Simulation summary

Crystal  Functional  Remark  Result
a-Ge$_{47}$Si$_{15}$Te$_{29}$S$_9$ (at.%)  r2SCAN+rVV10  a learned potential made the glass  mass density ρ$_m$ 4.776 g cm⁻³; Young's modulus 43.4 GPa; average coordination number 3.23; mean bond length ⟨d⟩ 2.511 Å; formation energy relative to the pure elements 0.0300 eV/atom
amorphous Sn53Zn23In18Ga6 oxide  r2SCAN+rVV10  a learned potential made the glass  mass density ρ$_m$ 6.460 g cm⁻³; Young's modulus 124 GPa; mean coordination of the cations 5.45; mean bond length ⟨d⟩ 2.062 Å; formation energy relative to the pure elements -1.75 eV/atom
a-Ge$_{43}$Te$_{57}$ (at.%)  r2SCAN+rVV10  a learned potential made the glass  mass density ρ$_m$ 5.506 g cm⁻³; Young's modulus 27.7 GPa; average coordination number 2.90; mean bond length ⟨d⟩ 2.715 Å; formation energy relative to the pure elements 0.0580 eV/atom
a-(In$_2$O$_3$)$_{0.602}$(SnO$_2$)$_{0.305}$(Al$_2$O$_3$)$_{0.093}$  r2SCAN+rVV10  a learned potential made the glass  mass density ρ$_m$ 6.489 g cm⁻³; Young's modulus 107 GPa; mean coordination of the cations 5.57; mean bond length ⟨d⟩ 2.114 Å; formation energy relative to the pure elements -1.92 eV/atom
amorphous Hf52Mg19La15Sr14 oxide  r2SCAN+rVV10  a learned potential made the glass  mass density ρ$_m$ 7.273 g cm⁻³; Young's modulus 114 GPa; mean coordination of the cations 6.05; mean bond length ⟨d⟩ 2.227 Å; formation energy relative to the pure elements -3.56 eV/atom
a-(TiO$_2$)$_{0.522}$(La$_2$O$_3$)$_{0.242}$(WO$_3$)$_{0.236}$  r2SCAN+rVV10  a learned potential made the glass  mass density ρ$_m$ 5.720 g cm⁻³; Young's modulus 86.0 GPa; mean coordination of the cations 6.41; mean bond length ⟨d⟩ 2.218 Å; formation energy relative to the pure elements -3.30 eV/atom
a-La$_2$O$_3$–Al$_2$O$_3$ (92 mol% La$_2$O$_3$, 8 mol% Al$_2$O$_3$)  r2SCAN+rVV10  a learned potential made the glass  mass density ρ$_m$ 6.026 g cm⁻³; Young's modulus 78.7 GPa; mean coordination of the cations 6.11; mean bond length ⟨d⟩ 2.415 Å; formation energy relative to the pure elements -3.63 eV/atom
a-(ZrO$_2$)$_{0.737}$(SiO$_2$)$_{0.211}$(Ta$_2$O$_5$)$_{0.053}$  r2SCAN+rVV10  a learned potential made the glass  mass density ρ$_m$ 5.145 g cm⁻³; Young's modulus 117 GPa; mean coordination of the cations 5.85; mean bond length ⟨d⟩ 2.046 Å; formation energy relative to the pure elements -3.43 eV/atom
a-(TiO$_2$)$_{0.543}$(SiO$_2$)$_{0.37}$(Al$_2$O$_3$)$_{0.087}$  r2SCAN+rVV10  a learned potential made the glass  mass density ρ$_m$ 3.138 g cm⁻³; Young's modulus 94.2 GPa; mean coordination of the cations 4.67; mean bond length ⟨d⟩ 1.806 Å; formation energy relative to the pure elements -3.14 eV/atom
a-SnO$_2$–In$_2$O$_3$–Ga$_2$O$_3$ (81.7 mol% SnO$_2$, 13 mol% In$_2$O$_3$, 5.3 mol% Ga$_2$O$_3$)  r2SCAN+rVV10  a learned potential made the glass  mass density ρ$_m$ 6.579 g cm⁻³; Young's modulus 130 GPa; mean coordination of the cations 5.78; mean bond length ⟨d⟩ 2.075 Å; formation energy relative to the pure elements -1.77 eV/atom
Co$_{50}$Al$_{16}$Ni$_{15}$B$_{19}$ metallic glass (at.%)  r²SCAN  a learned potential made the glass  mass density ρ$_m$ 7.235 g cm⁻³; average coordination number 12.0; mean bond length ⟨d⟩ 2.437 Å; formation energy relative to the pure elements -0.117 eV/atom
a-Sb$_{24}$Te$_{36}$S$_{40}$ (at.%)  r2SCAN+rVV10  a learned potential made the glass  mass density ρ$_m$ 4.743 g cm⁻³; Young's modulus 19.8 GPa; mean bond length ⟨d⟩ 2.597 Å; formation energy relative to the pure elements -0.0615 eV/atom
a-(HfO$_2$)$_{0.762}$(SiO$_2$)$_{0.133}$(Al$_2$O$_3$)$_{0.061}$(Nb$_2$O$_5$)$_{0.044}$  r2SCAN+rVV10  a learned potential made the glass  mass density ρ$_m$ 7.575 g cm⁻³; Young's modulus 136 GPa; mean coordination of the cations 5.92; mean bond length ⟨d⟩ 2.036 Å; formation energy relative to the pure elements -3.49 eV/atom
Ti$_{45}$Ta$_{23}$B$_{32}$ metallic glass (at.%)  r²SCAN  a learned potential made the glass  mass density ρ$_m$ 8.061 g cm⁻³; average coordination number 11.7; mean bond length ⟨d⟩ 2.671 Å; formation energy relative to the pure elements -0.265 eV/atom
amorphous Y60Ta33Ti7 oxide  r2SCAN+rVV10  a learned potential made the glass  mass density ρ$_m$ 6.334 g cm⁻³; Young's modulus 112 GPa; mean coordination of the cations 6.36; mean bond length ⟨d⟩ 2.193 Å; formation energy relative to the pure elements -3.56 eV/atom
a-(Al$_2$O$_3$)$_{0.306}$(ZrO$_2$)$_{0.387}$(Ta$_2$O$_5$)$_{0.169}$(Nb$_2$O$_5$)$_{0.137}$  r2SCAN+rVV10  a learned potential made the glass  mass density ρ$_m$ 5.379 g cm⁻³; Young's modulus 132 GPa; mean coordination of the cations 5.65; mean bond length ⟨d⟩ 1.976 Å; formation energy relative to the pure elements -3.21 eV/atom